Calculated properties

KCeON [R3m] by r2SCAN -> calculated band gap 1.8 eV
InNi4Sr2Ge3 [P-4m2, no. 115] by r2SCAN -> formation energy -0.4 eV/atom
VNbGaO6 [P4_2nm, no. 102] by HSE06 -> calculated band gap 3.0 eV
La5IrS4 [I4/m] by r²SCAN+rVV10 -> states at Fermi level with spin-orbit coupling 0.83 per eV per atom, cohesive energy with spin-orbit coupling 6.08 eV/atom
Ni5Pt4 [I4/mmm] by r2SCAN -> nearest neighbours (Ni–Pt) 2.51 Å, nearest neighbours (Ni–Ni) 2.54 Å
ZnCaBaS3 [Cmcm, no. 63] by r2SCAN -> volume 25 Å³/atom
C6H10CuN8O6 [P-1] by r²SCAN+rVV10 -> magnetisation 0.042 T
CuPd3Zr8 [P4/mmm, no. 123] by r2SCAN -> interband ε2 (3 eV) 13, interband ε2 (5 eV) 11
L12 YPt3 [Pm-3m] by r2SCAN (remark: metallic, and in good metals electrons carry most of the heat) -> electronic thermal conductivity by Wiedemann Franz at 300 K 51 W/(m K), bulk over shear modulus 2.46, longitudinal sound speed 4.20 km/s, transverse sound speed 2.16 km/s, mean sound speed 2.41 km/s, Debye temperature 279 K, minimum lattice thermal conductivity 0.71 W/(m K)
YPaS3 [Pnma] by r2SCAN -> resistivity times mean free path along worst axis 166 ×10⁻¹⁶ Ω m²
VMg2NaF8 [Cmmm, no. 65] by r²SCAN+U -> Curie Weiss temperature 0.28 K
NaAgSiF6 [P312] by r2SCAN -> energy above hull 55 meV/atom, cohesive energy 4.39 eV/atom, density 3.70 g/cm³